interstitial C near the interface of amorphous Al2O3 on amorphous InGaZn4O7, 0.1 Å into the amorphous Al2O3 from interface 2, bonded to 2 O + 1 Zn at charge +3, bonded to 1 Ga + 1 O + 1 Zn at charge 0 by r2SCAN meta-GGA (remark: one site in one model; one charge is only metastable; includes a wider rearrangement of the stack; the same calculation in HSE06 missed its lab check) => (+1/0) charge transition level above the VBM of amorphous InGaZn4O7 1.89 eV